Simulation summary

r²SCAN run on Hf9MnO20 in C2/m finished: magnetic moment per atom = 0.10 μB per atom
r²SCAN run on Ga3PSb2 in I-4m2 finished: V/N = 25.8 Å³/atom
PW91 run on CoFe in P-6m2 (remark: not the ground state) finished: magnetic moment per atom = 1.97 μB per atom; vs experiment: CoFe (CsCl type (B2), Pm-3m): saturation moment per atom 2.35 μB (atomically ordered)
LDA run on PtNiAl3 in P3m1, (0001) plane strained biaxially by +3% finished: electronic DOS in a window of about ±0.2 eV centered on the Fermi energy = 0.229 states/eV per atom
HSE06@PBE run on ordered Ge0.0625Si0.9375 in P3m1 finished: calculated min. direct gap = 1.570 eV
PBEsol run on ZnSnN2 in P-6m2, +2% strain along [1-100], no Poisson relaxation finished: mean distance to the closest neighbouring atom = 2.115 Å, shortest Zn–neighbor distance in the first coordination shell = 2.115 Å, largest Zn–ligand distance in the first coordination shell = 2.243 Å
PBEsol run on ordered In0.125Ga0.625Al0.25N in I-4m2, (001) plane strained biaxially by +0.5% finished: effective mass of electrons = 0.18 mₑ
LDA run on ordered PtS0.5Se1.5 in P-3m1, P-3m1-type order, 12% pairs of dissimilar atoms finished: electronic DOS in a window of about ±0.4 eV centered on the Fermi energy = 0.240 states/eV per atom